RPBE predicts that a single Fe atom adsorbed on Cu(111) (remark: the same calculation in r2SCAN+rVV10 missed its lab check on barriers) has a hopping diffusion barrier in the easiest direction of 0.050 eV.

r²SCAN+rVV10 predicts that a single O atom adsorbed on Ru(0001) (remark: this method missed its lab check on barriers) has a hopping diffusion barrier in the easiest direction of 0.770 eV.